DFT results

G0W0@r2SCAN + r2SCAN relaxation energies run on α-Al2O3, Cl_i defect (remark: a lower state may be missing; the guest may have taken a host atom's site; an unsure finite-size correction; the host's gap may be too narrow; the carriers probably lie mostly on the host's atoms; not converged with the cell's size; not checked against measurements) finished: charge-state transition level (+/3+) referenced to the VBM = 2.21 eV
r2SCAN+rVV10 run on ZB AlN containing 41.7% chromium (cation basis), fully relaxed, single Al28Cr20N48 SQS (remark: an electronic state is unsure) finished: CN_eff(Al) = 4.0, mean Al bond length = 1.887 Å, CN_eff(Cr) = 4.0, mean Cr bond length = 1.942 Å, CN_eff(N) = 4.0, mean N bond length = 1.907 Å